Crystal, Space group, Case, Method, Remark, Result
rhombohedral Sm6MoO12, "R-3, no. 148", -, HSE06 hybrid DFT, 4f levels left out, calculated bandgap 3.47 eV
CaLaGaGeTe2, R-3m, -, r2SCAN meta-GGA, -, shear modulus 12 GPa; Young modulus 30 GPa
Ni2Ge2P, P21/m, "(100) surface, no spin", r2SCAN meta-GGA, -, surface formation energy 0.88 J m⁻²
orthorhombic In4Sb3P, "Pmm2, no. 25", -, r²SCAN+rVV10, -, elongation of the Wulff shape 1.03; flatness of the equilibrium crystal habit 1.01; area fraction of the dominant facet family in the Wulff shape 62 %; mean specific surface energy of the Wulff polyhedron 0.59 J m⁻²; formation energy E_f of 5 nm NPs -0.060 eV per atom; sphericity (Wulff construction) 0.92
trigonal Nb10Ge7, "P-31m, no. 162", (0001) surface, r2SCAN meta-GGA, -, WF 3.77 eV
wurtzite BeSe, -, -, HSE06 hybrid DFT, -, E_f -0.93 eV per atom
tetragonal BiCuOTe, "P4/nmm, no. 129", (102) surface, r2SCAN meta-GGA, -, surface formation energy 0.33 J m⁻²
tetragonal Mg2HgF6, "P42/mnm, no. 136", -, r2SCAN meta-GGA, -, E_f -3.05 eV per atom